First-principles data

Crystal; Symmetry; Case; Theory; Remark; Result
ScMnFe4; F-43m; -; PBEsol; -; "mean density of states in a window of roughly ±0.4 eV centred on EF 1.051 states/eV per atom; spin polarisation of the electronic states near the Fermi level 29.79 %; largest single-site spin moment (m_max) 3.224 Bohr magnetons"
Hf-Fe-Ga compound HfFe6Ga6; Immm; -; r2SCAN; -; "mean density of states in a window of roughly ±0.4 eV centred on EF 0.457 states/eV per atom; spin polarisation of the electronic states near the Fermi level 1.36 %; largest single-site spin moment (m_max) 2.548 Bohr magnetons"
Ca-Ti-Ir compound Ca2TiIr3; P63/mmc; neutral Ti vacancy defect, 36-site supercell; HSE06; -; mean density of states in a window of roughly ±0.4 eV centred on EF 0.455 states/eV per atom
Co7 Ge3 Si3 Ti4; R3m; -; MS0; -; mean density of states in a window of roughly ±0.4 eV centred on EF 0.754 states/eV per atom
La-Zn-In compound La3Zn8In3; C2/m; neutral interstitial O, 28-site supercell; HSE06; -; mean density of states in a window of roughly ±0.4 eV centred on EF 0.361 states/eV per atom
Nb-Ni-Sn compound NbNi2Sn; Fm-3m; Ga dopant on a Sn site, 1/8 substitution; r2SCAN+rVV10; doubtful; mean density of states in a window of roughly ±0.4 eV centred on EF 0.511 states/eV per atom
Nb3Te4 (niobium telluride); P63/m; -; r2SCAN; -; mean density of states in a window of roughly ±0.4 eV centred on EF 0.413 states/eV per atom
ScPdSi (scandium palladium silicide); Pnma; -; r2SCAN+SOC; -; mean density of states in a window of roughly ±0.4 eV centred on EF 0.491 states/eV per atom
Ti4N (titanium nitride); Pm-3m; F dopant on a N site, 25% F substitution; optPBE-vdW; -; mean density of states in a window of roughly ±0.4 eV centred on EF 0.979 states/eV per atom
NiSnSb (nickel tin antimonide); Pmn21; -; r2SCAN+SOC; -; mean density of states in a window of roughly ±0.4 eV centred on EF 0.344 states/eV per atom
rhombohedral perovskite LaNiO3; -; -; optB88-vdW; -; mean density of states in a window of roughly ±0.4 eV centred on EF 0.352 states/eV per atom
TiMo2NbC4 (titanium molybdenum niobium carbide); P-1; -; r2SCAN; -; mean density of states in a window of roughly ±0.4 eV centred on EF 0.290 states/eV per atom